Simulation summary

At the r²SCAN on HSE06 geometries level, vanadium at an interstitial site neighboring Au at a substitutional site in silicon (charge +2, spin 1, about C2v symmetry, nucleus: V with 9 Si at 2.45 to 2.77 Å and 1 Au at 2.75 Å, part of the defect and with the most spin) (remark: transition-metal guests' couplings missed their lab check; the orbital term is left out, and may be large) shows a ⁵¹V isotropic HFCC of -13.0 MHz and a b(⁵¹V) (A_∥ = a + 2b) of 10.6 MHz.
According to DD-PBE0 on HSE06 geometries, In-site vanadium in bixbyite indium oxide (charge +1, spin 1/2, on the In site with 6 O at a mean 2.19 Å, about C2 symmetry, nucleus: V with 6 O at 1.88 to 2.19 Å, part of the defect and with the most spin) (remark: transition-metal guests' couplings missed their lab check; the orbital term is left out, and may be large) has a ⁵¹V isotropic HFCC of -127 MHz and a b(⁵¹V) (A_∥ = a + 2b) of -108 MHz.
According to DD-PBE0 on HSE06 geometries, Si-site vanadium in β-silicon nitride (charge -2, spin 3/2, about Cs symmetry, nucleus: V with 4 N at 1.98 to 2.00 Å, part of the defect and with the most spin) (remark: transition-metal guests' couplings missed their lab check; the orbital term is left out, and may be large) has a ⁵¹V isotropic HFCC of -94.5 MHz and a b(⁵¹V) (A_∥ = a + 2b) of -17.4 MHz.
According to DFT-HSE06, Si-site vanadium neighboring Si-site Al in 4H-silicon carbide [P6₃mc] (4H polytype, charge -1, spin 1/2, on the hexagonal site of Si and the quasi-cubic site of Si, about Cs symmetry, nucleus: V with 4 C at 1.92 to 1.98 Å, part of the defect and with the most spin) (remark: transition-metal guests' couplings missed their lab check; the orbital term is left out, and may be large) has a ⁵¹V isotropic HFCC of -64.0 MHz and a b(⁵¹V) (A_∥ = a + 2b) of -93.6 MHz.
At the DFT-HSE06 level, Ga-site vanadium in monoclinic gallium oxide (charge +1, spin 1/2, on the Ga site with 6 O at a mean 2.00 Å, about Cs symmetry, nucleus: V with 6 O at 1.87 to 2.07 Å, part of the defect and with the most spin) (remark: transition-metal guests' couplings missed their lab check; the orbital term is left out, and may be large) shows a ⁵¹V isotropic HFCC of -111 MHz and a b(⁵¹V) (A_∥ = a + 2b) of -109 MHz.